Calculated properties

PET-OMat-S (machine-learned potential) gives SnSi5C6 in #156 (under an applied pressure of 4.5 GPa) a lowest q = 0 optical phonon frequency ν_opt (minus sign if imaginary) of 86.86 cm-1.
WC predicts that Si4GeC3 in #215 has a lowest q = 0 optical phonon frequency ν_opt (minus sign if imaginary) of 198.5 cm-1.
DFT-PBEsol gives KTaO3 in Pm-3m (-1.6% biaxial strain in the (001) plane) a lowest q = 0 optical phonon frequency ν_opt (minus sign if imaginary) of -107.2 cm-1, an average high-frequency dielectric constant of 5.501, a directionally averaged long-wavelength refractive index of 2.345 and a linear birefringence (e-ray index minus o-ray index) of 0.013. Measurements on unstrained KTaO3 (Pm-3m) find an electronic permittivity of 4.592. Measurements on unstrained KTaO3 (cubic, Pm-3m) find a refractive index of 2.24 (single crystal, at 623 nm).
PET-OMAD-S (machine-learned potential) predicts that SiC2 in #164 ((0001)-plane biaxial strain: +1%) has a lowest q = 0 optical phonon frequency ν_opt (minus sign if imaginary) of 184.9 cm-1.
DFT-PBE gives Bi2Mg2Yb in #164 ((0001)-plane biaxial strain: -1.2%) a lowest q = 0 optical phonon frequency ν_opt (minus sign if imaginary) of 55.64 cm-1.
DFT-r2SCAN predicts that wurtzite BP ((0001)-plane biaxial strain: -1%) has a lowest q = 0 optical phonon frequency ν_opt (minus sign if imaginary) of 225.7 cm-1.
PET-OMAD-S (machine-learned potential) gives MgSiN2 in #160 a lowest q = 0 optical phonon frequency ν_opt (minus sign if imaginary) of 183.4 cm-1.
MACE-MPA-0 (machine-learned potential) gives NbTaC in #156 a lowest q = 0 optical phonon frequency ν_opt (minus sign if imaginary) of 133.2 cm-1.